single Ir atom on freestanding pristine monolayer 1T-PtS$_{2}$ | HSE06+rVV10 on r2SCAN+rVV10 geometries (remark: not checked against measurements) | barrier to pass through the sheet from its deepest site 3.49 eV
single Re atom on freestanding pristine monolayer MoS$_{2}$ in the 1H phase | HSE06+rVV10 on r2SCAN+rVV10 geometries (remark: not checked against measurements; the top is a crossing of two electronic states; assumes that the spin changes freely; a lower state that displaces an atom of the sheet isn't counted) | barrier to pass through the sheet from its deepest site 2.02 eV
one Ag atom on a suspended graphene membrane with two adjacent carbon atoms missing | rev-vdW-DF2 on r2SCAN+rVV10 geometries (remark: not checked against measurements; leaving the opening costs more) | barrier to pass through the sheet from its deepest site 1.75 eV
single Re atom adsorbed on unsupported monolayer h-BN with an O-substituted B vacancy (3 rim sites occupied by O) | rev-vdW-DF2 on r2SCAN+rVV10 geometries (remark: not checked against measurements; the top is a crossing of two electronic states; assumes that the spin changes freely) | barrier to pass through the sheet from its deepest site 1.85 eV
one V adatom on free-standing monolayer 1H-MoS$_{2}$ with a 21.8° pentagon/heptagon tilt grain boundary (S-S bonded) | r2SCAN+rVV10 (remark: not checked against measurements; leaving the opening costs more) | barrier to pass through the sheet from its deepest site 2.06 eV
single Ru atom on unsupported 1H-phase WSe$_{2}$ monolayer with one substitutional O at an upper-face Se site | r2SCAN+rVV10 (remark: not checked against measurements; assumes that the spin changes freely; a lower state that displaces an atom of the sheet isn't counted) | barrier to pass through the sheet from its deepest site 1.91 eV
individual Mn atom on a free-standing 1H-MoSe$_{2}$ membrane with a hole of one Mo atom and the six Se atoms bonded to it | r2SCAN+rVV10 (remark: not checked against measurements; the empty opening is metastable; leaving the opening costs more; a lower state that displaces an atom of the sheet isn't counted) | barrier to pass through the sheet from its deepest site 0.45 eV
single Ag atom on defective monolayer h-BN (free-standing, 4-atom vacancy: one B and its three first neighbours) | rev-vdW-DF2 on r2SCAN+rVV10 geometries (remark: not checked against measurements; leaving the opening costs more; this method shows no barrier at that structure) | barrier to pass through the sheet from its deepest site -0.01 eV